When Sb2Te3 (R-3m) (tetradymite structure, in tension along [0001], other stresses relaxed) is calculated with r2SCAN+rVV10, the bond distance r_Sb–Te (bond with the largest elongation, ε_tensile = 0%) is 3.172 Å, the bond distance r_Sb–Te (bond with the largest elongation, ε_tensile = 1%) is 3.174 Å, the bond distance r_Sb–Te (bond with the largest elongation, ε_tensile = 2.5%) is 3.176 Å, the bond distance r_Sb–Te (bond with the largest elongation, ε_tensile = 5%) is 3.180 Å, the bond distance r_Sb–Te (bond with the largest elongation, ε_tensile = 7.5%) is 3.182 Å and the bond distance r_Sb–Te (bond with the largest elongation, ε_tensile = 8.8%) is 3.183 Å.